DFT results

Compound & System & Theory & Remark & Smallest bond length d(Ni–Si) [Å] & max. Ni-Si bond distance [Å] & Length of the Ni-Ru bond to the adsorbed species [Å] \\
\hline
bare NiSi(010), in the setting Pnma, whose b is the shortest axis & surface Ni atom (bonded to 6 Si, and to Ru of the adsorbate; 1.2 Å below the adsorbate-free surface's top heavy atom) beside intact adsorbed RuO4, coverage 0.89 per nm² & r2SCAN+rVV10 & the thin slab distorts; the surface is metastable, as it has a lower form; partly dissociated, with a bond stretched by over 18%; at best metastable, as a reacted form is lower & 2.33 & 2.62 & 2.76 \\